First-principles data

crystal; space group; system; method; remark; result
the gas-phase dissociative ionization e⁻ + RuCl2Br → RuCl2⁺ + Br + 2 e⁻; -; -; PBE0-D3(BJ)//ωB97X-D3(BJ); not checked against measurements; thermochemical threshold energy at 0 K 11.64 eV
copper; No. 225; surface step with line direction [11̄2] on the (110) plane, unreconstructed, monatomic step, from vicinal (7 5 1̄), terrace width 6.2 Å; r2SCAN+rVV10 on rescaled PBEsol geometries; "rough, as it depends on the slab's thickness; such dipoles came out smaller than the few measured ones"; step dipole moment per period (positive if it lowers the work function) 0.024 D